{"formula": "Zn0.67Mg0.33O, layered hexagonal, buckling suppressed by constraint, Ce dopant on 4.17% and compensating V_cation on 4.17% of cation sites", "case": "σ = 0, single SQS configuration, Zn28Mg16Ce2O48", "xc": "r2SCAN+rVV10", "effective coordination number (ECN) of Zn": 4.5, "average bond distance of Zn to its bonded neighbors [Å]": 2.030, "effective coordination number (ECN) of Mg": 4.6, "average bond distance of Mg to its bonded neighbors [Å]": 2.024, "effective coordination number (ECN) of Ce": 4.7, "average bond distance of Ce to its bonded neighbors [Å]": 2.162}
{"formula": "rock-salt ZnO with 2.08% Hf substitution and 2.08% compensating cation vacancies (both per cation site)", "case": "σ = 0, single SQS configuration, Zn46HfO48", "xc": "r2SCAN+rVV10", "effective coordination number (ECN) of Zn": 5.9, "average bond distance of Zn to its bonded neighbors [Å]": 2.125, "effective coordination number (ECN) of Hf": 6.0, "average bond distance of Hf to its bonded neighbors [Å]": 2.080, "effective coordination number (ECN) of O": 5.8, "average bond distance of O to its bonded neighbors [Å]": 2.125}